Simulation summary

NaKSb2S4 (P2/c, no. 13)
functional: r²SCAN+rVV10
shear modulus: 11.6 GPa
Young's modulus: 30.2 GPa

Ti2Au2Cd5 (I4/mmm)
functional: r²SCAN+rVV10, from the Fermi surface
mean plasma frequency: 5.13 eV

OsCa2H6 (Fm-3m, no. 225)
functional: PBEsol, fully quasi-harmonic
mean linear thermal expansion at 300 K in the full quasi-harmonic approximation by PBEsol: 19.0 10⁻⁶/K

BiAg2NaO4 (P2/c, no. 13)
functional: HSE06 with spin-orbit coupling
excess of the least direct gap over the band gap by HSE06 with spin-orbit coupling: 0.24 eV
narrowing of HSE06's band gap by spin-orbit coupling: 0.00 eV

hexagonal ZnS
functional: hybrid DFT (HSE06)
calculated band gap: 3.44 eV
experiment: band gap = 3.91 eV (2H, 2 K, gap at Gamma)

KAsF6 (P312)
functional: r²SCAN+rVV10
density: 2.88 g/cm³
energy above competing phases: 42 meV/atom
cohesive energy: 3.81 eV/atom

CaIr2BeSi (I4mm)
functional: DFT (PBEsol)
formation energy: -0.71 eV per atom

Cd2Ca2Sr (P4/mbm, no. 127)
functional: DFT (r2SCAN)
magnetic moment: 0.00 μB per atom

PbCsCl2F (Amm2, no. 38)
functional: hybrid DFT (HSE06)
calculated band gap: 3.53 eV

AcCa2SbO6 (Pc, no. 7)
functional: DFT (r2SCAN)
magnetic moment: 0.00 μB per atom

GaCa (Cmcm, no. 63)
functional: DFT (r2SCAN)
resistivity at 300 K of a square wire 8 nm wide in r2SCAN: 29.4 μΩ cm

LuBO3 (R3, no. 146)
functional: DFT (r2SCAN)
magnetic moment: 0.00 μB per atom

AlV2Hf2C2N (P6_3/mmc, no. 194)
functional: DFT (r2SCAN)
volume: 12.1 Å³ per atom

Pt2La3 (R-3, no. 148)
functional: DFT (r2SCAN)
formation energy: -1.05 eV per atom

NbAs (I4_1md, no. 109)
functional: DFT (r2SCAN)
width of the hyperbolic range of photon energy: 0.00 eV
chroma C*: 3
lightness L*: 75
redness a*: 2
yellowness b*: 2
share of sunlight that a flat surface absorbs: 49 %

fluorite-type In2Au
functional: DFT (r2SCAN)
density: 9.99 g/cm³
energy above competing phases: -60 meV/atom
cohesive energy: 3.05 eV/atom
states at Fermi level: 0.33 per eV per atom
experiment: density = 10.3 g/cm³